Within rigid-ion Morse (force field), Ca1 Mg1 O6 Zr2 [Pmn2_1, no. 31] (remark: without LO-TO splitting) is found to have a highest zone-center phonon frequency of 904 cm-1.
K6H2ClF3 [Cm] was studied in DFT-PBEsol, where its volume equals 21.6 Å³/atom.
MgZrIrCo [P4/nmm] was studied in TASK, where its density of states within about 0.4 eV of the Fermi level equals 0.435 states/eV per atom, its spin polarisation near the Fermi level equals -30.60 % and its largest spin moment on one atom equals 1.396 μB.
As1 Au1 Pd1 Sb1 Sr1 [P4/nmm, no. 129] was studied in DFT-PBEsol (remark: without LO-TO splitting), where its highest zone-center phonon frequency equals 184 cm-1.